Calculated properties

formula  symmetry  system  theory  remark  result
Co₂PtNi₄  Imm2  -  DFT-PBEsol  -  volume 11.2 Å³/atom
Ir₂Si(110)  Fm3̄m  film thickness 11.9 Å  PET-OMAD-S (machine-learned potential)  -  surface energy 2.30 J/m2
CdI2-type VBr2  P-3m1  sheet, 4 layers  GW (G0W0 from r2SCAN)  not the ground state  theoretical band gap 4.06 eV
Hg2Zn2S3Te  Pm  Sb substituting for Te (next to 3 Hg and 1 Zn), 1 in 4  r2SCAN+D4  doubtful: the smearing may have much effect on the result  net spin moment of the cell 0.000 μB; largest spin moment on one atom 0.000 μB
In7GaSe5S3  Pm  sheet, 1 layer  SevenNet-0+D3(BJ) (machine-learned potential)  -  cleavage energy 0.27 J/m2
BaNiSe₂O₈  R3̄  point defect Oᵢ[0], calculated in a cell of 36 atoms  DFT (r2SCAN)  -  net spin moment of the cell 6 μB; largest spin moment on one atom 1.710 μB
Mg₂AsP₇  P1  -  DFT-PBEsol  -  onset of strong absorption (10 per μm) 1.950 eV; reflectance at 589 nm 37.61 %; refractive index at 589 nm 4.080; extinction coefficient at 589 nm 0.594; refractive index at 193 nm 1.618; extinction coefficient at 193 nm 2.786
Sr₂PAt  R3̄m  -  DFT (r2SCAN)  -  volume 36.1 Å³/atom
CsPbI₂Br  Cmc2₁  -  PET-OMAD-S (machine-learned potential)  -  bulk modulus 14 GPa
FeRhNi₆  P6̄m2  point defect Rh_Ni[0] (site 2 of 2), vs. pure elements, 24 atoms/cell  SevenNet-l3i5 (machine-learned potential)  -  defect formation energy 0.15 eV
Rh₃CrAs₄  Pm  -  DFT-PBEsol  -  density of states within about 0.4 eV of the Fermi level 0.480 states/eV per atom; spin polarisation near the Fermi level -21.15 %; largest spin moment on one atom 1.431 μB
Ti2NbSb  P4/mmm  -  DFT (LDA)  -  theoretical band gap 0.00 eV
WPt2  Immm  Be substituting for Pt, 1 in 18  MACE-MPA-0 (machine-learned potential)  -  substitution energy 0.85 eV
Y₂ZrAs₃(001)  I4/mmm  film thickness 16.8 Å  DFT (LDA)  -  density of states within about 0.2 eV of the Fermi level 0.358 states/eV per atom
SrYAuSe3  P21/m  (010) surface, 4.1 Å film  optB88-vdW  doubtful: it includes the strain energy of another functional's geometry  surface energy 0.67 J/m2
VW₂  I4/mmm  point defect Sn_V, substituted fraction x = 1/9  DFT-PBEsol  -  density of states within about 0.4 eV of the Fermi level 0.586 states/eV per atom
MgFePd₆  P4/mmm  -  OFR2  -  density of states within about 0.4 eV of the Fermi level 0.825 states/eV per atom; spin polarisation near the Fermi level -13.13 %; largest spin moment on one atom 3.263 μB
Pb₆Sn₂Se₂AsTe₅  Cm  dopants on nearby sites  hybrid DFT (HSE06)  doubtful: it includes the strain energy of another functional's geometry  interaction energy of the pair (negative for attraction) -0.117 eV
MoPd₂Au₂(101̄0)  P3̄m1  film thickness 4.8 Å  hybrid DFT (HSE06)  -  theoretical band gap 0.00 eV
ZnTa2O6  Imm2  (100) surface, 8.4 Å film  r2SCAN+rVV10  -  surface energy 1.46 J/m2
aluminum niobate  F4̄3m  -  DFT (LDA)  -  theoretical widest gap near the Fermi level 4.626 eV; theoretical gap between filled and empty levels 4.626 eV
Au₂InSn(112̄0)  R3m  film thickness 4.0 Å  DFT (LDA)  -  work function 4.45 eV
Sc₂Pd₈Te  P4/mmm  -  DFT (r2SCAN)  -  density of states within about 0.4 eV of the Fermi level 0.293 states/eV per atom
MnNi5  Cmmm  (010) surface, 20.9 Å film  HSEsol  doubtful  work function 4.17 eV
Nb₂IrSi₂  C2/m  point defect Bi_Si (next to 1 Ir, 7 Nb and 1 Si), substituted fraction x = 1/12  DFT-PBEsol  -  density of states within about 0.4 eV of the Fermi level 0.502 states/eV per atom
AgInS2  Pmn21  -  r2SCAN+D4  -  energy of formation -0.54 eV/atom
IrNi7GeSi7  Pm  -  DFT (r2SCAN)  -  lattice constant a 5.194 Å; lattice constant b 3.358 Å; lattice constant c 11.39 Å
Na₂US₃  C2/m  -  rVV10  -  net moment 0.33 μB/atom
LaIrSbO  P4/nmm  -  HISS  -  density of states within about 0.4 eV of the Fermi level 0.262 states/eV per atom
Ba₃Cu₄P₄  P3̄m1  point defect Bᵢ[0], calculated in a cell of 33 atoms  hybrid DFT (HSE06)  -  density of states within about 0.4 eV of the Fermi level 0.203 states/eV per atom
TaMo₁₀  C2/m  -  hybrid DFT (HSE06)  -  density of states within about 0.4 eV of the Fermi level 0.413 states/eV per atom
δ-Al₃Ni₂  -  point defect Ga_Ni, substituted fraction x = 1/12  DFT (r2SCAN)  -  density of states within about 0.4 eV of the Fermi level 0.226 states/eV per atom